First-principles data

## the gas-phase ligand exchange Ru(CH2CHCH2)2(cod) + BH3 → RuH(CH2CHCH2)(cod) + BH2CH2CHCH2, cod: 1,5-cyclooctadiene
PW6B95-D3(BJ)//ωB97X-D3(BJ) results
remark: not checked against measurements
reaction enthalpy at 298 K: 49.7 kJ/mol

## formation of SiH(CH$_2$CH$_3$)$_2$(N(CH$_3$)$_2$) and ZnH(C$_2$H$_5$) by gas-phase ligand metathesis of SiH$_2$(CH$_2$CH$_3$)(N(CH$_3$)$_2$) with Zn(C$_2$H$_5$)$_2$
ωB97M-V//ωB97X-D3(BJ) results
remark: not checked against measurements
reaction enthalpy at 298 K: -33.4 kJ/mol
Gibbs energy of reaction at 100 °C and 1 bar: -28.2 kJ/mol
Gibbs energy of reaction at 200 °C and 1 bar: -27.1 kJ/mol
Gibbs energy of reaction at 300 °C and 1 bar: -26.1 kJ/mol
Gibbs energy of reaction at 400 °C and 1 bar: -25.2 kJ/mol

## the gas-phase ligand exchange SiH3OCH3 + AlH3 → SiH4 + AlH2(CH3O)
ωB97M-V//ωB97X-D3(BJ) results
remark: not checked against measurements
reaction enthalpy at 298 K: -53.3 kJ/mol
Gibbs energy of reaction at 100 °C and 1 bar: -51.9 kJ/mol
Gibbs energy of reaction at 200 °C and 1 bar: -51.7 kJ/mol
Gibbs energy of reaction at 300 °C and 1 bar: -51.4 kJ/mol
Gibbs energy of reaction at 400 °C and 1 bar: -51.2 kJ/mol

## the gas-phase protolysis SiH2ClF + HF → SiH2F2 + HCl
PBE0-D3(BJ)//ωB97X-D3(BJ) results
reaction enthalpy at 298 K: -42.9 kJ/mol

## gas-phase protolysis Ru(CH2CHCH2)2(cod) + HI → Ru(CH2CHCH2)(cod)I + CH3CHCH2, cod: 1,5-cyclooctadiene
r2SCAN-D4//ωB97X-D3(BJ) results
remark: the same calculation in ωB97M-V missed its lab check on transition metals' reaction enthalpies
reaction enthalpy at 298 K: -33.7 kJ/mol

## gas-phase oxidative addition NbCp(CO)3 + CH3CH2I → Nb(C2H5)CpI(CO)3
r2SCAN-D4//ωB97X-D3(BJ) results
remark: the same calculation in ωB97M-V missed its lab check on transition metals' reaction enthalpies
reaction enthalpy at 298 K: -139.4 kJ/mol

## ligand-exchange pathway from BBr$_3$ + TiCl$_4$ to BBr$_2$Cl + TiBrCl$_3$ in the gas phase
PBE0-D3(BJ)//ωB97X-D3(BJ) results
remark: not checked against measurements
reaction enthalpy at 298 K: -11.5 kJ/mol

## the gas-phase protolysis WO2Cl2 + CH3CH2OH → WO2(CH3CH2O)Cl + HCl
ωB97M-V//ωB97X-D3(BJ) results
remark: this method missed its lab check on transition metals' reaction enthalpies
reaction enthalpy at 298 K: -7.1 kJ/mol
Gibbs energy of reaction at 100 °C and 1 bar: -0.7 kJ/mol
Gibbs energy of reaction at 200 °C and 1 bar: 1.6 kJ/mol
Gibbs energy of reaction at 300 °C and 1 bar: 3.9 kJ/mol
Gibbs energy of reaction at 400 °C and 1 bar: 6.3 kJ/mol

## gas-phase reaction Ru(C2H5)Cp(CO)2 + SiH3NHSiH3 → Ru(N(SiH3)2)Cp(CO)2 + C2H6, second reactant: a molecular model of an imide bridge; surface modeled: silicon nitride
PBE0-D3(BJ)//ωB97X-D3(BJ) results
remark: not checked against measurements
reaction enthalpy at 298 K: -12.7 kJ/mol

## gas-phase abstraction pathway from ScCl$_3$ + GeH$_3$ to ScCl$_2$ + GeH$_3$Cl
r2SCAN-D4//ωB97X-D3(BJ) results
remark: the same calculation in ωB97M-V missed its lab check on transition metals' reaction enthalpies
reaction enthalpy at 298 K: 109.0 kJ/mol

## the gas-phase oxidative addition Rh(hfac)(CO)2 + CH3OH → RhH(CH3O)(hfac)(CO)2, hfac: hexafluoroacetylacetonate
ωB97M-V//ωB97X-D3(BJ) results
remark: this method missed its lab check on transition metals' reaction enthalpies; a species has a lower, rearranged form
reaction enthalpy at 298 K: 99.3 kJ/mol
Gibbs energy of reaction at 100 °C and 1 bar: 161.7 kJ/mol
Gibbs energy of reaction at 200 °C and 1 bar: 178.8 kJ/mol
Gibbs energy of reaction at 300 °C and 1 bar: 195.8 kJ/mol
Gibbs energy of reaction at 400 °C and 1 bar: 212.7 kJ/mol

## gas-phase abstraction pathway from GeCl$_2$ + SiCl$_3$ to GeCl + SiCl$_4$
PW6B95-D3(BJ)//ωB97X-D3(BJ) results
reaction enthalpy at 298 K: -40.2 kJ/mol

## gas-phase ligand exchange Ir(acac)(cod) + Al(CH3)3 → Ir(CH3)(cod) + Al(acac)(CH3)2, acac: acetylacetonate, cod: 1,5-cyclooctadiene
PBE0-D3(BJ)//ωB97X-D3(BJ) results
remark: not checked against measurements
reaction enthalpy at 298 K: -43.4 kJ/mol

## ligand-exchange pathway from WH$_2$(O)F$_2$ + SiH$_4$ to WH$_3$(O)F + SiH$_3$F in the gas phase
PBE0-D3(BJ)//ωB97X-D3(BJ) results
remark: not checked against measurements
reaction enthalpy at 298 K: -29.7 kJ/mol

## the gas-phase ligand exchange HfF4 + Ga(CH3)3 → Hf(CH3)F3 + Ga(CH3)2F
PBE0-D3(BJ)//ωB97X-D3(BJ) results
remark: not checked against measurements
reaction enthalpy at 298 K: 80.7 kJ/mol

## the gas-phase ligand exchange ReCl5 + SiH(CH3)3 → ReHCl4 + SiCl(CH3)3
PW6B95-D3(BJ)//ωB97X-D3(BJ) results
remark: not checked against measurements; strong spin-orbit coupling is left out
reaction enthalpy at 298 K: -48.4 kJ/mol

## ligand-exchange pathway from Pt(CH$_2$CHCH$_2$)$_2$ + BH$_3$ to PtH(CH$_2$CHCH$_2$) + BH$_2$CH$_2$CHCH$_2$ in the gas phase
PBE0-D3(BJ)//ωB97X-D3(BJ) results
remark: not checked against measurements
reaction enthalpy at 298 K: 83.5 kJ/mol

## reaction of gaseous Cu(iPr-amd) with AlI$_3$ to give CuI and Al(iPr-amd)I2, iPr-amd: N,N'-diisopropylacetamidinate
PW6B95-D3(BJ)//ωB97X-D3(BJ) results
remark: not checked against measurements
reaction enthalpy at 298 K: -200.1 kJ/mol

## the gas-phase protolysis SiHCl3 + HBr → SiHBrCl2 + HCl
CCSD(T)//ωB97X-D3(BJ) results
reaction enthalpy at 298 K: 5.7 kJ/mol

## gas-phase oxidative addition Ru(cymene) + HBr → RuH(cymene)Br, cymene: p-cymene
ωB97M-V//ωB97X-D3(BJ) (ωB97X-V for some structures) results
remark: this method missed its lab check on transition metals' reaction enthalpies
reaction enthalpy at 298 K: -258.2 kJ/mol
Gibbs energy of reaction at 100 °C and 1 bar: -197.6 kJ/mol
Gibbs energy of reaction at 200 °C and 1 bar: -180.7 kJ/mol
Gibbs energy of reaction at 300 °C and 1 bar: -163.7 kJ/mol
Gibbs energy of reaction at 400 °C and 1 bar: -146.7 kJ/mol

## the gas-phase protolysis Al(CH3)I2 + HI → AlI3 + CH4
r2SCAN-D4//ωB97X-D3(BJ) results
reaction enthalpy at 298 K: -133.4 kJ/mol

## gas-phase protolysis Pt(CH3)2(cod) + H2O2 → Pt(CH3)(OOH)(cod) + CH4, cod: 1,5-cyclooctadiene
r2SCAN-D4//ωB97X-D3(BJ) results
remark: the same calculation in ωB97M-V missed its lab check on transition metals' reaction enthalpies
reaction enthalpy at 298 K: -68.0 kJ/mol

## the gas-phase ligand exchange Ta((CH3)3CN)(N(CH3)2)3 + SiH(CH3)3 → TaH((CH3)3CN)(N(CH3)2)2 + Si(CH3)3(N(CH3)2)
ωB97M-V//ωB97X-D3(BJ) results
remark: not checked against measurements
reaction enthalpy at 298 K: 30.9 kJ/mol
Gibbs energy of reaction at 100 °C and 1 bar: 19.0 kJ/mol
Gibbs energy of reaction at 200 °C and 1 bar: 15.7 kJ/mol
Gibbs energy of reaction at 300 °C and 1 bar: 12.4 kJ/mol
Gibbs energy of reaction at 400 °C and 1 bar: 9.1 kJ/mol

## homogeneous gas-phase protolytic reaction between SiF$_3$OH and H$_2$O producing SiF$_2$(OH)$_2$ and HF
r2SCAN-D4//ωB97X-D3(BJ) results
reaction enthalpy at 298 K: 35.7 kJ/mol